[DFT-r2SCAN] AlO4P (space group P2_1, No. 4): shortest distance from Al to another atom = 1.723 Å